Computed values

formula	system	method	remark	result
SiHCl3(a) → SiCl3(a) + H(a) on Si-terminated t-MoSi2(112) predosed to a coverage of 12.1 O atoms/nm²	lateral cell area: 1.24 nm²	harmonic transition-state theory on rev-vdW-DF2	this method missed its lab check on clean surfaces' barriers; the surface itself rearranges; the layer has a lower arrangement that the search missed; may include a further rebuilding of the surface; only an estimate, as no saddle converged	log10 of the forward rate coefficient in s⁻¹ at 200 °C 2.5; log10 of the forward rate coefficient in s⁻¹ at 300 °C 4.1; log10 of the forward rate coefficient in s⁻¹ at 400 °C 5.2
hafnon (HfSiO4)	Si-on-Hf antisite defect (SiHf), charge state -2	DFT-r2SCAN	-	q_Bader(Si) for one atom 0.0 Å from the defect center 1.73 e; q_Bader(O) averaged over 2 atoms 1.9 Å from the defect center -1.58 e; q_Bader(O) for one atom 2.1 Å from the defect center -1.53 e; q_Bader(O) for one atom 2.4 Å from the defect center -1.49 e; q_Bader(O) for one atom 2.5 Å from the defect center -1.47 e; q_Bader(O) averaged over 2 atoms 2.6 Å from the defect center -1.48 e